First-principles data

| Crystal | Space group | Case | Theory | Remark | Result |
|---|---|---|---|---|---|
| HfCo₃Zn₂ | P4/mmm, No. 123 | on the lattice of VCo3Zn2 | PBEsol | - | density of states within about 0.2 eV of the Fermi level 0.484 states/eV per atom |
| GaBNAs | Pmc21 | - | PBEsol | - | density of states within about 0.2 eV of the Fermi level 0.064 states/eV per atom; shear modulus (Hill average) 69.22 GPa; Young's modulus (Hill average) 178.5 GPa; Poisson's ratio (Hill average) 0.289; longitudinal speed of sound in a polycrystal 6.476 km/s; transverse speed of sound in a polycrystal 3.527 km/s |
| Sc₃ZrO | Pm-3m, No. 221 | - | rSCAN | - | density of states within about 0.2 eV of the Fermi level 1.406 states/eV per atom |
| MoPd₃ | R-3m, No. 166 | - | LDA+SOC | - | density of states within about 0.2 eV of the Fermi level 1.031 states/eV per atom |
| SnGe | P6₃mc, No. 186 | -1% uniaxial strain along [0001] | PBEsol+SOC | - | density of states within about 0.2 eV of the Fermi level 0.037 states/eV per atom |
| Hf3NbC2N2 | P-6m2 | on the lattice of Hf3ZrC2N2 | LDA | - | density of states within about 0.2 eV of the Fermi level 0.255 states/eV per atom |
| TiW₂Sn | Ama2, No. 40 | - | LDA | - | density of states within about 0.2 eV of the Fermi level 0.461 states/eV per atom |
| Au₄Al₃ | I4/mmm, No. 139 | - | TASK | - | density of states within about 0.2 eV of the Fermi level 0.126 states/eV per atom |
| HfAu₂ | I4/mmm, No. 139 | on the lattice of TiAu2 | HSE06 | - | density of states within about 0.2 eV of the Fermi level 0.297 states/eV per atom; mean Fermi velocity 3.307 10⁵ m/s |
| MgSn₂Sb₂ | Cmc2₁, No. 36 | - | optB88-vdW | - | density of states within about 0.2 eV of the Fermi level 0.190 states/eV per atom |
| NbRh₅ | Cmmm, No. 65 | -2.4% biaxial strain in the (001) plane | LDA | - | density of states within about 0.2 eV of the Fermi level 0.826 states/eV per atom |
| HfNbMo₂ | Pm, No. 6 | - | vdW-DF-cx | - | density of states within about 0.2 eV of the Fermi level 0.972 states/eV per atom; mean Fermi velocity 4.464 10⁵ m/s |
| HfTiZnIn | P4mm, No. 99 | -1.2% biaxial strain in the (001) plane | PBEsol | - | density of states within about 0.2 eV of the Fermi level 0.916 states/eV per atom; mean Fermi velocity 2.878 10⁵ m/s; energy relative to the unstrained cell 2.699 meV/atom; mean in-plane stress, positive in tension -2.107 GPa |
| Sc4NbTe4 | C2/m | - | r2SCAN | - | density of states within about 0.2 eV of the Fermi level 0.647 states/eV per atom |
| Ca₂AgY | P4mm, No. 99 | on the lattice of Ca2MgY | HISS+SOC | - | density of states within about 0.2 eV of the Fermi level 0.930 states/eV per atom; mean Fermi velocity 3.285 10⁵ m/s |
| Pt₄Ta₃Nb | I4/mmm, No. 139 | on the lattice of Pt4NbV3 | optPBE-vdW | - | density of states within about 0.2 eV of the Fermi level 0.524 states/eV per atom |
| Ba₂Zn₄Bi₃P | C222, No. 21 | +3% biaxial strain in the (001) plane, other dimensions held | r2SCAN | doubtful | density of states within about 0.2 eV of the Fermi level 0.243 states/eV per atom; energy relative to the unstrained cell 15.95 meV/atom |
| eta-AuSn4 | Ccce | - | optB86b-vdW | - | density of states within about 0.2 eV of the Fermi level 0.459 states/eV per atom |
| Y₂AuPd | Fm-3m, No. 225 | on the lattice of Y2RhPd | PBEsol | - | density of states within about 0.2 eV of the Fermi level 0.714 states/eV per atom; mean Fermi velocity 5.154 10⁵ m/s; Drude plasma energy (mean over directions) 6.249 eV; resistivity times mean free path, ρλ (mean over directions) 8.370 10⁻¹⁶ Ω m² |
| BaSbP | Cmmm, No. 65 | at 4.5 GPa | LDA | doubtful | density of states within about 0.2 eV of the Fermi level 0.276 states/eV per atom |
| La₂AsTe | R3m, No. 160 | - | SCAN+rVV10 | - | density of states within about 0.2 eV of the Fermi level 0.634 states/eV per atom; mean Fermi velocity 3.206 10⁵ m/s |
| TaZr₃Ga₂ | Fmm2, No. 42 | - | TASK | doubtful: the average over energy may be far from the value at the Fermi level itself, and can even change the other way | density of states within about 0.2 eV of the Fermi level 0.636 states/eV per atom |
| V2PtS4Se2 | P3m1 | on the lattice of Sn2PtS4Se2 | PBEsol+SOC | - | density of states within about 0.2 eV of the Fermi level 0.731 states/eV per atom; largest spin moment on one atom 1.360 μB; largest orbital moment on one atom, in size 0.030 μB |
| Nb₃B₄ | Immm, No. 71 | +4.5% shear strain between [010] and [001] | PBEsol | - | density of states within about 0.2 eV of the Fermi level 0.297 states/eV per atom; energy relative to the unstrained cell 15.79 meV/atom; shear stress 10.89 GPa |
| Ca4La4IrRu | I4/mmm | -0.5% biaxial strain in the (001) plane | mBEEF | - | density of states within about 0.2 eV of the Fermi level 0.821 states/eV per atom |
| gray arsenic | R-3m, No. 166 | - | HISS | - | density of states within about 0.2 eV of the Fermi level 0.033 states/eV per atom |
| TiTaRu4Al2 | P4/mmm | - | HSE06 | - | density of states within about 0.2 eV of the Fermi level 0.467 states/eV per atom |
| SrPbCu2As2 | P-3m1 | - | MS2 | - | density of states within about 0.2 eV of the Fermi level 0.226 states/eV per atom |
| TiPtAl₂ | P4/mmm, No. 123 | - | LAK | - | density of states within about 0.2 eV of the Fermi level 0.327 states/eV per atom; mean Fermi velocity 4.315 10⁵ m/s |
| BaCrF6 | R-3 | - | MS-B86bl | - | density of states within about 0.2 eV of the Fermi level 1.004 states/eV per atom; spin polarisation near the Fermi level 100 %; largest spin moment on one atom 1.961 μB |
| IrRhCdPb | F-43m, No. 216 | - | rSCAN | - | density of states within about 0.2 eV of the Fermi level 0.662 states/eV per atom; mean Fermi velocity 3.690 10⁵ m/s |
| ScGaAl | P-6m2, No. 187 | - | SCAN | - | density of states within about 0.2 eV of the Fermi level 0.359 states/eV per atom; mean Fermi velocity 5.887 10⁵ m/s |